[DFT (r2SCAN)] NaAu(IO3)4 (P1): I–O nearest-neighbor distance = 1.80 Å, Au–O nearest-neighbor distance = 1.98 Å, Na–O nearest-neighbor distance = 2.49 Å
[r2SCAN+U+rVV10] FeSb(PO4)2 (P21/m): spacing between the uppermost valence band and the next one of like spin = 0.00 eV
[r2SCAN+rVV10] monoclinic Ca2Bi10O17 (calcium bismuth oxide) (Cm, #8): Bi 6s electron count per atom (filled states) = 1.7, centroid of the occupied Bi 6s PDOS (E_VBM = 0) = -8.41 eV, Bi 6p electron count per atom (filled states) = 1.5, centroid of the occupied Bi 6p PDOS (E_VBM = 0) = -3.53 eV, O 2p electron count per atom (filled states) = 5.0, centroid of the occupied O 2p PDOS (E_VBM = 0) = -2.44 eV
[r2SCAN+U] triclinic SrCaNi(PO4)2 (P-1, #2): Pugh ratio (K/G) = 2.03, P-wave velocity VP = 6.07 km/s, transverse sound velocity = 3.31 km/s, mean sound velocity vm = 3.69 km/s, ΘD = 474 K, theoretical minimum κL = 1.3 W/m·K
[DFT (r2SCAN)] tetragonal SmTiGe (samarium titanium germanide) (I4/mmm, #139): volume-normalised absorption cross-section of a small spherical particle in water over 400–700 nm = 15 μm²/μm³, volume-normalised absorption cross-section of a small spherical particle in water over 700–1350 nm = 5.2 μm²/μm³
[DFT (r2SCAN)] Tl4As2O7 (P-3m1): E_f = -1.20 eV/atom
[r2SCAN shifted to the HSE06 gap] triclinic NaPbP3O9 (P-1, #2): direct absorption edge (α = 1 μm⁻¹) = 6.28 eV, calculated excess of the optical onset over the energy gap = 0.13 eV, direct absorption edge (α = 10 μm⁻¹) = 6.52 eV, direct-transition absorption coefficient α(589 nm) = 0.00 per μm, ideal solar cell efficiency for a 0.5 μm thick absorber with direct absorption only = 0.0 %
[r2SCAN+rVV10] As2Se2S (C2/m): elastic constant C46 = 2.0 GPa
[DFT (r2SCAN)] tetragonal SrCo2Sb2 (strontium cobalt antimonide) (I4/mmm, #139): real relative permittivity (n² − k²) at 633 nm = 0.24, ε″(633 nm) = 13
[r2SCAN+rVV10] CaMg3Bi3 (R-3): density of states at the Fermi level with spin-orbit coupling = 0.32 per eV per atom
[DFT (r2SCAN)] tetragonal Sc5Ge3 (scandium germanide) (I4/mcm, #140): magnetic moment per atom = 0.13 μB/atom
[r2SCAN+rVV10] monoclinic La6TeSe2S3 (C2/m, #12): La 5d electron count per atom (filled states) = 2.1, La 4f electron count per atom (filled states) = 0.2, EF-referenced center of mass of the occupied La 4f partial DOS = -2.34 eV, Te 5s electron count per atom (filled states) = 1.5, EF-referenced center of mass of the occupied Te 5s partial DOS = -12.12 eV, Te 5p electron count per atom (filled states) = 4.3
[DFT (r2SCAN)] tetragonal La2ZnGa4Al3 intermetallic (P-4m2, #115): real relative permittivity (n² − k²) at 633 nm = -2.6, ε″(633 nm) = 28
[DFT (r2SCAN)] monoclinic U2Pu3NbN6 (uranium plutonium niobium nitride) (C2/m, #12): cell volume per atom = 14.1 Å³ per atom
[DFT (r2SCAN)] hexagonal La3IrIn3Ge2 (lanthanum iridium indium germanide) (P-62m, #189): intraband plasma frequency = 2.36 eV, RMS Fermi velocity = 4.53 ×10⁵ m/s, resistivity–mean free path product (ρλ) = 40.5 ×10⁻¹⁶ Ω m², ωp,min = 2.01 eV, maximum plasma energy ħω_p = 2.94 eV, ρ × λ (best axis) = 24.1 ×10⁻¹⁶ Ω m²
[r2SCAN+U] triclinic Na8Mn4O11 (sodium manganese oxide) (P1, #1): electron effective mass for density of states calculations = 7.8 m₀, conduction-band effective DOS at 300 K = 5.5e+20 cm^-3, E(next same-spin CB) − E(lowest CB) = 0.06 eV, energy of the opposite-spin conduction band minimum above the CBM = 0.01 eV, effective hole mass = 8.5 m₀, valence band DOS mass = 6.4 m₀